Simulation summary

We ran r2SCAN+rVV10 on the etch step (*O)2SiF2 + NH3(g) → (*O)SiF2(NH2) + *OH (NH3 breaking the Si-O back bond) on α-quartz SiO2(0001) with 9.7 geminal silanols per nm² (1.44 nm² cell) (remark: charges from the smooth valence density) and found that its q_Bader(reacting O) at the TS is -1.54 e, its q_Bader(reacting Si) at the TS is 3.24 e, its q_Bader(reacting N) at the TS is -1.58 e and its q_Bader(reacting H) at the TS is 0.55 e.